Within HSE06, orthorhombic platinum diarsenide (PtAs2) (#61) is found to have a calculated Eg (direct) of 0.93 eV and a calculated Eg^SOC of 0.46 eV. Experiment gives PtAs2 (Pa-3) a band gap of 0.8 eV (polycrystal, thermal gap, approximate, sintered sample, from 700-1000 K data, resistivity vs temperature).